* alpha-Al2O3 in R-3c, Mo on Al's site, charge -1, spin 1, about C3 symmetry, nucleus: Al with 6 O at 1.80 to 1.99 Å, 3.49 Å from the atom with the most spin, mean of 3 alike: HSE06 aluminum-27 nuclear quadrupole coupling eQV_zz/h -4.62 MHz, EFG asymmetry parameter η 0.58, ∫(ρ↑ − ρ↓) dV over the atom's Voronoi cell 0.003 electrons, s-orbital spin population in the atom's PAW sphere 0.002 electrons, p-projected spin magnetization within the atom's PAW sphere 0.002 electrons, d-orbital spin population in the atom's PAW sphere 0.001 electrons
* 2H-AlN, Si<sub>Al</sub>–Zr<sub>Al</sub> complex, charge 0, spin 1, about C1 symmetry, nucleus: Al with 4 N at 1.84 to 1.91 Å, 3.19 Å from the atom with the most spin: DD-PBE0 on HSE06 geometries (remark: the sign means little, as η is near 1) aluminum-27 nuclear quadrupole coupling eQV_zz/h 3.31 MHz